DFT results

Formula; Functional; Remark; Result
a single Cu adatom at a B step (with a triangular microfacet) of Ru(0001); transition-state theory on r²SCAN+rVV10 with PBEsol's prefactor; "this method missed its lab check on barriers; the program warned about an electronic state; the slab's magnetism may be an artefact; the prefactor is assumed, and may be tenfold off"; "step-edge exchange rate per path for adatom descent at 25 °C 5.6e-06 s⁻¹; step-edge exchange rate per path for adatom descent at 100 °C 0.019 s⁻¹; step-edge exchange rate per path for adatom descent at 250 °C 200 s⁻¹"
single Al adatom at a square-microfacet (A-type) step on the Zn(0001) surface; transition-state theory on r²SCAN+rVV10; "this method missed its lab check on barriers; the search for paths was incomplete; the adatom is metastable, as it's lower once it enters or rearranges the surface; a saddle lies slightly off the traced path; the prefactor is assumed, and may be tenfold off; only a scale, as the barrier is under 3 kT"; "step-edge exchange rate per path for adatom descent at 25 °C 3.5e+11 s⁻¹; step-edge exchange rate per path for adatom descent at 100 °C 5.2e+11 s⁻¹; step-edge exchange rate per path for adatom descent at 250 °C 8.2e+11 s⁻¹; step-edge exchange rate per path for adatom descent at 400 °C 1.1e+12 s⁻¹"
single Ir adatom at a square-microfacet (A-type) step on the Pt(111) surface; transition-state theory on RPBE with PBEsol's prefactor; "the same calculation in r2SCAN+rVV10 missed its lab check on barriers; functionals disagree on its spin; the prefactor is assumed, and may be tenfold off; only a scale, as the barrier is under 3 kT"; "step-edge exchange rate per path for adatom descent at 250 °C 2.9e+11 s⁻¹; step-edge exchange rate per path for adatom descent at 400 °C 5e+11 s⁻¹"
a single Mo adatom at a B step (with a triangular microfacet) of fcc Co(111); transition-state theory on RPBE; "the same calculation in r2SCAN+rVV10 missed its lab check on barriers; the adatom is metastable, as it's lower once it enters or rearranges the surface; functionals disagree on its spin; the prefactor is assumed, and may be tenfold off"; "step-edge exchange rate per path for adatom descent at 25 °C 7.3e+10 s⁻¹; step-edge exchange rate per path for adatom descent at 100 °C 1.6e+11 s⁻¹"
Fe/Hf(0001) (single adatom, B step, triangular microfacet); transition-state theory on RPBE with PBEsol's prefactor; "the same calculation in r2SCAN+rVV10 missed its lab check on barriers; the adatom is metastable, as it's lower once it enters or rearranges the surface; functionals disagree on its spin; the prefactor is assumed, and may be tenfold off"; "step-edge exchange rate per path for adatom descent at 25 °C 2.7e+07 s⁻¹; step-edge exchange rate per path for adatom descent at 100 °C 3.3e+08 s⁻¹; step-edge exchange rate per path for adatom descent at 250 °C 5.8e+09 s⁻¹; step-edge exchange rate per path for adatom descent at 400 °C 2.8e+10 s⁻¹"
Cu/Ni(111) (single adatom, B step, triangular microfacet); transition-state theory on r²SCAN+rVV10 with RPBE's prefactor; "this method missed its lab check on barriers; the prefactor is assumed, and may be tenfold off"; "step-edge exchange rate per path for adatom descent at 25 °C 130000 s⁻¹; step-edge exchange rate per path for adatom descent at 100 °C 3.4e+06 s⁻¹; step-edge exchange rate per path for adatom descent at 250 °C 1.5e+08 s⁻¹; step-edge exchange rate per path for adatom descent at 400 °C 1.2e+09 s⁻¹"
a single Zr adatom at an A step (with a square microfacet) of Cu(111); transition-state theory on r²SCAN+rVV10; "this method missed its lab check on barriers; the adatom is metastable, as it's lower once it enters or rearranges the surface; a lower route may have been missed; the prefactor is assumed, and may be tenfold off"; "step-edge exchange rate per path for adatom descent at 25 °C 1.2e+07 s⁻¹; step-edge exchange rate per path for adatom descent at 100 °C 1.3e+08 s⁻¹; step-edge exchange rate per path for adatom descent at 250 °C 1.9e+09 s⁻¹; step-edge exchange rate per path for adatom descent at 400 °C 8.7e+09 s⁻¹"
single Sb adatom at a square-microfacet (A-type) step on the Pd(111) surface; transition-state theory on PBEsol; "the same calculation in r2SCAN+rVV10 missed its lab check on barriers; the prefactor is assumed, and may be tenfold off"; "step-edge exchange rate per path for adatom descent at 25 °C 2.7e+09 s⁻¹; step-edge exchange rate per path for adatom descent at 100 °C 1e+10 s⁻¹; step-edge exchange rate per path for adatom descent at 250 °C 4.8e+10 s⁻¹"
Mg/Al(111) (single adatom, B step, triangular microfacet); transition-state theory on RPBE with r²SCAN+rVV10's prefactor; "the same calculation in r2SCAN+rVV10 missed its lab check on barriers; the prefactor is assumed, and may be tenfold off; only a scale, as the barrier is under 3 kT"; "step-edge exchange rate per path for adatom descent at 25 °C 5.4e+11 s⁻¹; step-edge exchange rate per path for adatom descent at 100 °C 7.5e+11 s⁻¹; step-edge exchange rate per path for adatom descent at 250 °C 1.1e+12 s⁻¹; step-edge exchange rate per path for adatom descent at 400 °C 1.3e+12 s⁻¹"
single Hf adatom at a square-microfacet (A-type) step on the Ti(0001) surface; transition-state theory on RPBE with PBEsol's prefactor; "the same calculation in r2SCAN+rVV10 missed its lab check on barriers; the prefactor is assumed, and may be tenfold off"; "step-edge exchange rate per path for adatom descent at 25 °C 5700 s⁻¹; step-edge exchange rate per path for adatom descent at 100 °C 290000 s⁻¹; step-edge exchange rate per path for adatom descent at 250 °C 2.6e+07 s⁻¹; step-edge exchange rate per path for adatom descent at 400 °C 3.1e+08 s⁻¹"
Cu adatom at a close-packed Nb(110) step; transition-state theory on RPBE with PBEsol's prefactor; "the same calculation in r2SCAN+rVV10 missed its lab check on barriers; the slab's magnetism may be an artefact; the prefactor is assumed, and may be tenfold off"; "step-edge exchange rate per path for adatom descent at 25 °C 0.0034 s⁻¹; step-edge exchange rate per path for adatom descent at 100 °C 2.9 s⁻¹; step-edge exchange rate per path for adatom descent at 250 °C 6300 s⁻¹; step-edge exchange rate per path for adatom descent at 400 °C 450000 s⁻¹"